Computed values

[PBEsol] FrK2I2Br (Cm, monoclinic), in the unit cell of FrRb2I2Br: frequency of the lowest Γ-point optical mode (negative values denote imaginary frequencies) = 22.01 cm⁻¹, mean electronic dielectric constant ε∞ = 2.779, long-wavelength refractive index n∞ averaged over polarisation directions = 1.667
[HISS] LiSr2LaSe4 (P2/m, monoclinic): frequency of the lowest Γ-point optical mode (negative values denote imaginary frequencies) = -63.00 cm⁻¹
[LDA] RuCuIr2 (Fm-3m, cubic) (remark: doubtful): frequency of the lowest Γ-point optical mode (negative values denote imaginary frequencies) = 94.87 cm⁻¹
[r2SCAN] CsAgO2 (Pmmm, orthorhombic): frequency of the lowest Γ-point optical mode (negative values denote imaginary frequencies) = 58.05 cm⁻¹
[GAM] MgO2 (Pa-3, cubic), -4.5% (001) biaxial strain: frequency of the lowest Γ-point optical mode (negative values denote imaginary frequencies) = 213.9 cm⁻¹
[PET-OMat-S (machine-learned potential)] Na2AgInSe2 (P-6m2), on the lattice of Na2AgAuSe2: frequency of the lowest Γ-point optical mode (negative values denote imaginary frequencies) = -105.0 cm⁻¹
[PBEsol] CdHg2Zn2Se5 (R3m): frequency of the lowest Γ-point optical mode (negative values denote imaginary frequencies) = 18.80 cm⁻¹
[PBEsol] Na2LiSb (F-43m, cubic) (remark: doubtful): frequency of the lowest Γ-point optical mode (negative values denote imaginary frequencies) = 114.0 cm⁻¹, mean electronic dielectric constant ε∞ = 9.637, long-wavelength refractive index n∞ averaged over polarisation directions = 3.104
[PET-MAD-S 1.6 (machine-learned potential)] La2RuCuZn4 (Amm2, orthorhombic): frequency of the lowest Γ-point optical mode (negative values denote imaginary frequencies) = 62.27 cm⁻¹
[PET-OMAD-S (machine-learned potential)] Y2HfP3 (P-3m1): frequency of the lowest Γ-point optical mode (negative values denote imaginary frequencies) = 104.1 cm⁻¹
[MACE-MPA-0 (machine-learned potential)] Cr3Cu2 (I4/mmm, tetragonal), at 4 GPa (remark: doubtful: it relaxed to a cell whose proportions differ from the given one's by over 8%): frequency of the lowest Γ-point optical mode (negative values denote imaginary frequencies) = 109.0 cm⁻¹
[SevenNet-l3i5 (machine-learned potential)] BaPtZnAl2 (I4mm, tetragonal): frequency of the lowest Γ-point optical mode (negative values denote imaginary frequencies) = 61.91 cm⁻¹